Simulation summary

Calculations on LiKS (100) (P4/nmm) (17.1 Å thick film) with TM yield an electron affinity χ of 1.65 eV.
Calculations on As at the N position (AsN) in pyrite-type PdN2 (1 of 32 replaced) with DFT (r2SCAN) yield an a of 5.079 Å, an average distance from the dopant site to its nearest neighbor of 1.739 Å and a ΔV/V (per-atom volumes) of 3.805 %.
With DFT-PBEsol, we obtain for a neutral missing Cr atom (VCr) in CrBiF6 (R-3) (calculated in a cell of 32 atoms) a net spin magnetic moment per cell of 6 Bohr magnetons and a maximum atom-resolved spin moment of 2.002 Bohr magnetons.
With DFT (r2SCAN), we obtain for a neutral missing Li atom (VLi) in hexagonal LiKSO4 (calculated in a cell of 42 atoms) a mean outward NN displacement Δr around the defect of 0.155 Å and a largest displacement magnitude among host-lattice atoms of 0.220 Å.